DFT results

| formula | symmetry | method | result |
|---|---|---|---|
| Zn3Sn3P4 | I-4m2 | r2SCAN+rVV10 | mass density 4.84 g/cm3; formation energy ΔEcp relative to the most competing phases 60 meV per atom; cohesive energy (E_coh) 3.13 eV/atom; density of states at the Fermi level 0.09 per eV per atom |
| Lu2CuNiO5 | Pmc21 | r2SCAN+U | mass density 8.03 g/cm3; formation energy ΔEcp relative to the most competing phases 211 meV per atom; density of states at the Fermi level 0.14 per eV per atom |
| In2 Ti5 W3 | P4/m, no. 83 | r²SCAN | mass density 9.91 g/cm3; formation energy ΔEcp relative to the most competing phases 48 meV per atom; cohesive energy (E_coh) 5.35 eV/atom; density of states at the Fermi level 0.64 per eV per atom |
| Mg2 Se5 Ti2 | P3̄, no. 147 | r2SCAN+rVV10 | mass density 4.81 g/cm3; formation energy ΔEcp relative to the most competing phases 65 meV per atom; cohesive energy (E_coh) 4.35 eV/atom; density of states at the Fermi level 0.09 per eV per atom |
| Al2 In1 O6 Ti1 | P3̄1m, no. 162 | r2SCAN+U | mass density 4.21 g/cm3; formation energy ΔEcp relative to the most competing phases 309 meV per atom |
| Al1 Fe2 | P3̄m1, no. 164 | r2SCAN+rVV10 | mass density 6.30 g/cm3; cohesive energy (E_coh) 4.66 eV/atom; density of states at the Fermi level 0.917 per eV per atom |
| In2 Ni1 O6 Sn1 | R3, no. 146 | r2SCAN+U | mass density 7.02 g/cm3 |
| Ge1 S7 Sb2 | P1, no. 1 | r2SCAN+rVV10 | mass density 3.46 g/cm3; formation energy ΔEcp relative to the most competing phases 42 meV per atom; cohesive energy (E_coh) 3.36 eV/atom |